Computed values

Crystal  Symmetry  System  Method  Remark  Result
cubic diindium trioxide  -  Tc at the In position (Tc_In), on the In site with 6 O neighbours at a mean 2.19 Å, net spin 1 μB at charge +3 and 2 μB at charge +2  HSE06  the host also self-traps holes; such barriers missed their lab check, and real ones can be far lower  classical capture barrier from the configuration-coordinate curves (hole capture at charge +2) 0.01 eV; Marcus capture barrier (hole capture at charge +2) 0.01 eV
fluorinated monoclinic HfO2(001), with 7.6 bridging F per nm²  -  Mo atom (in F5Mo; bonded to 5 F, and to O of the surface) of reacted MoF6 (split into F5Mo (on Hf and O) and F (on Hf)), coverage 0.95 per nm²  HSE06 ΔSCF on r²SCAN+rVV10 geometries  its lab check passed, but had no case like this; one of several forms of this termination; the surface is metastable, as it has a lower form; its calibration, in a metal, may not carry over; other products may be lower; less sure, as electrons probably drifted into a level that the hole pulls down; functionals disagree widely; less sure for a transition metal in a compound  core-level Mo 3d5/2 binding energy (from the vacuum level of the adsorbate-free surface, calibrated to one measured line) 242.17 eV
reaction Ir(EtCp)(chd)* → Ir(cyclo[CH2CHCHCHCHCH])(EtCp)* + H* on Ir(211) precovered with 7.7 O per nm²  -  1.82 nm² cell, chd: 1,3-cyclohexadiene  harmonic transition-state theory on rev-vdW-DF2  this method missed its lab check on clean surfaces' barriers; an adsorbate's ring lies on the surface, and has nearly left its metal; a lower path may have been missed; may be too fast, as any rise to the separated fragments isn't counted  log10 of the forward rate constant in s⁻¹ (200 °C) 12.2; log10 of the forward rate constant in s⁻¹ (300 °C) 12.4; log10 of the forward rate constant in s⁻¹ (400 °C) 12.5
the gas-phase abstraction Sc(N(CH3)2)3 + OH → Sc(CH3NCH2)(N(CH3)2)2 + H2O  -  -  ωB97M-V//ωB97X-D3(BJ)  this method missed its lab check on transition metals' reaction enthalpies  reaction enthalpy at 298 K -150.2 kJ/mol; Gibbs energy of reaction at 100 °C and 1 bar -157.3 kJ/mol; Gibbs energy of reaction at 200 °C and 1 bar -159.3 kJ/mol; Gibbs energy of reaction at 300 °C and 1 bar -161.3 kJ/mol; Gibbs energy of reaction at 400 °C and 1 bar -163.3 kJ/mol
amorphous Ga-Zn mixed oxide with a molar Ga-to-Zn ratio of 2:1  -  O atom (bonded to 2 Ga and 1 Zn; 3.41 Å from the defect) at an O vacancy (charge 0; the missing O was bonded to 3 Ga; nearest metals Ga at 1.4 Å, Ga at 1.9 Å, Ga at 2.7 Å, Zn at 3.2 Å and Ga at 3.5 Å)  HSE06 on r²SCAN geometries  such values missed their lab check; a learned potential made the glass  quadrupole coupling C_Q of ¹⁷O 5.32 MHz
a free-standing (100) film of 6 cation layers cut from polar orthorhombic (Pca21) ZrO2  -  polar axis c, 1×2 cell, bare, doped with 2 Lu for Zr and 1 O vacancy per 51 Å² cell, dopants in the second cation layer  PBEsol on r²SCAN+rVV10 geometries  the same calculation in r2SCAN+rVV10 missed its lab check; the doped film is only metastable; the doped film is only metastable with the dopants in the middle; includes a rearrangement of a face with the dopants in the middle  segregation energy from the film's middle (negative if favorable) -0.092 eV per Lu
RuO4 adsorbed on Ge(100)-(2×1), with one Cl on each dimer atom  -  coverage 0.78 per nm², intact  r²SCAN+rVV10  at best metastable, as a reacted form is lower in r2SCAN+rVV10; a bond of the surface opens  shortest bond from adsorbate O to surface Ge 1.81 Å; largest change in Ru-O bond length on adsorption 0.207 Å
HCOOH* → COOH* + H* on Ru(0001) with 3.1 Me-amd per nm²  -  1.59 nm² cell, Me-amd: N,N'-dimethylacetamidinate  RPBE//rev-vdW-DF2  not checked against measurements  reaction energy (each species adsorbed separately) -0.32 eV
a shorted capacitor of polar (Pca21) Hf0.5Zr0.5O2 (001) between W(110) electrodes  -  8 cation planes thick, ordered alloy, bcc W strained to fit the film, abrupt single-domain model, polarization counted from cubic fluorite, with Sr in place of all the outermost cations and 1 O removed for each outermost cation at its top interface, polarized away from the top interface, at the interface that the polarization points toward  r²SCAN+rVV10  not checked against measurements  distance from the film's outermost cations to the electrode's first plane 2.54 Å; buckling of the electrode's first plane 0.33 Å; Bader charge of the nearer half of the electrode -0.11 e/nm²; mean Bader charge of the film's outermost O -1.26 e; greatest height of the film's O beyond its outermost cations 0.87 Å
H3O⁺-mediated acid hydrolysis of Si(OH)3-H at the silicon–hydrogen bond in aqueous media  -  3 further explicit waters, etchant at 1 mol/L, associative path  PBE0-D3(BJ)/SMD//B3LYP-D4  this method missed its lab check; a structure keeps a stray imaginary mode; probably too high, as the hydronium must stay beside the bond  Gibbs energy of the product complex relative to the separated reactants (25 °C) -37.6 kJ/mol
the reaction MoOCl4(g) + 3 SiH3N(CH3)2(g) → MoSi2(s) + SiCl4(g) + 3 CH3NCH2(g) + 5 H2(g) + H2O(g)  -  -  RPBE//rev-vdW-DF2  this method missed its lab check, putting depositions too far uphill  electronic reaction energy 0.10 eV; reaction free energy with each gas at 1 bar (200 °C) -3.81 eV; reaction free energy with each gas at 1 bar (300 °C) -4.51 eV; reaction free energy with each gas at 1 bar (400 °C) -5.22 eV
gaseous Rh(CO)3(NO)  -  name: tricarbonyl(nitrosyl)rhodium  binary-encounter-Bethe (BEB) theory on G0W0 levels//ωB97X-D3(BJ)  not checked against measurements  electron-impact ionization rate coefficient (Maxwellian electrons, kT = 2 eV) 5.8e-16 m³/s; electron-impact ionization rate coefficient (Maxwellian electrons, kT = 3 eV) 3.9e-15 m³/s; electron-impact ionization rate coefficient (Maxwellian electrons, kT = 5 eV) 2.2e-14 m³/s; electron-impact ionization rate coefficient (Maxwellian electrons, kT = 10 eV) 1.1e-13 m³/s
Cu2Al3  P-3m1  freestanding 0.61-nm-thick (11-20)-oriented thin film, 3 atomic layers, 300 K, current along [1-100]  PBEsol on rescaled r²SCAN geometries  not checked against measurements  ballistic conductance per width 5.93 G₀/nm; ballistic conductance per cross-sectional area 0.748 ×10¹⁵ S/m²; ratio to the bulk's ballistic conductance per area 1.26; ratio to the bulk's conductivity (at the same constant relaxation time) 1.13
wurtzite AlN  P63mc  Os on Al's site, net spin 1 μB at charge 0 and 2 μB at charge -1  r²SCAN  -  mass-weighted displacement ΔQ between the charge states (0/-1) 1.07 amu^½ Å; largest displacement of an atom between the charge states (0/-1) 0.11 Å
Al3Ti surface alloy on Al(111), confined to the top layer  -  -  r²SCAN+rVV10  the added element's arrangement is assumed  d-band centre of top-layer Ti relative to the Fermi level 1.06 eV
Rh(111) surface step CH3CH(CH3)OH(a) → CH3CH(CH2)OH(a) + H(a) (1.9 MeCp/nm² preadsorbed)  -  1.57 nm² cell  harmonic transition-state theory on RPBE//rev-vdW-DF2  any barrier to entering the layer is left out; may be too fast, as any rise to the separated fragments isn't counted  log10 of the reaction probability per collision from the gas (300 °C, if the layer doesn't block it) -16.5
atomic F on TaSi2(10-12), Si termination, precovered by 15.7 Si per nm²  -  1.53 nm² cell  rev-vdW-DF2  the layer has a lower arrangement that the search missed; the layer is metastable  net Bader charge on the adsorbate -0.86 e; work function change on adsorption 0.10 eV; highest harmonic wavenumber of the adsorbate 619 cm-1
reaction Hf(NH2)CpCl3* → Hf(NH2)CpCl2* + Cl* on Hf/N-terminated HfN(100)  -  -  harmonic transition-state theory on rev-vdW-DF2  this method missed its lab check on barriers  log10 of the forward rate constant in s⁻¹ (200 °C) 7.3; log10 of the forward rate constant in s⁻¹ (300 °C) 8.1; log10 of the forward rate constant in s⁻¹ (400 °C) 8.7; log10 of the backward rate constant in s⁻¹ (300 °C, per site at unit coverages) 3.0
4-atom Fe cluster supported on α-cristobalite SiO2(101) with a single-silanol density of 4.9 nm⁻²  -  lowest heaped or upright form  r²SCAN+rVV10  may include a change of the surface itself  shortest Fe-Fe distance within the cluster 2.23 Å; shortest distance to a surface O atom 2.06 Å; net Bader charge on the cluster 0.18 e; net Hirshfeld spin moment on the cluster 13.7 μB; adhesion energy against the free cluster frozen in this shape (positive if bound) 1.18 eV
amorphous In-Ga mixed oxide with a molar In-to-Ga ratio of 1:2  -  O atom (bonded to 1 In and 2 Ga; to 2 In and 2 Ga without the defect; 3.79 Å from the defect) at an O vacancy holding one H (charge -1; as H on metal; the missing O was bonded to 3 Ga; nearest metals Ga at 2.0 Å, Ga at 2.0 Å, Ga at 2.6 Å, In at 3.2 Å and Ga at 3.3 Å)  r²SCAN  such values missed their lab check; a learned potential made the glass; metals trap two of the electrons, and in HSE06 such forms are almost never as stable as charge +1  quadrupole coupling C_Q of ¹⁷O 4.82 MHz; field-gradient asymmetry η 0.57
Au(C5H7O2)(OH)(H2O)2⁺ (aq)  -  square planar, singlet, ligand bound by 1 C; ligand, in any protonation state: acetylacetonate  ωB97M-V/SMD//B3LYP-D4 with no outer waters  -  Wiberg bond order from Au to the ligand's C 0.65; Wiberg bond order from Au to hydroxide 0.53; lowest Wiberg bond order from Au to water 0.17; highest Wiberg bond order from Au to water 0.28
reaction Al(CH3CH(CH2)CH3)2(iPr-amd)* → Al(CH3CH(CH2)CH3)(iPr-amd)* + CH3CH(CH2)CH3* on Al-terminated Ni2Al3(10-11)  -  iPr-amd: N,N'-diisopropylacetamidinate  RPBE//rev-vdW-DF2  -  energy of the transition state relative to the gas-phase reactant 1.71 eV
orthorhombic Hf0.5Zr0.5O2 between W(001) electrodes  -  W atom (bonded to 1 O at 2.09 Å, 6 W at 2.50 to 3.14 Å and 1 La at 3.41 Å; bonded to the added La; in the electrode's outer plane that the polarization points towards) at La on Hf's site (2.4 Å into the orthorhombic Hf0.5Zr0.5O2 from the electrode's outer plane that the polarization points towards) in a stack  LAK ΔSCF on r²SCAN geometries  atoms' shifts narrowly missed their lab check; one small model of the interface  core-level W 4f7/2 binding energy (from the Fermi level, calibrated to one measured line) 31.10 eV; core-level W 4f binding-energy shift (relative to the mean line inside the electrode without the defect) 0.09 eV
one excess Mg atom in amorphous carbon hydrogenated to 36 at.% H  -  mean over cells' lowest sites  DD-PBE0 on r²SCAN geometries  not checked against measurements; the glass is a bond-switching model; charge or spin leaves the guest in some cells  transition level above valence band (+2/+1) 0.44 eV; transition level above valence band (+1/0) 1.51 eV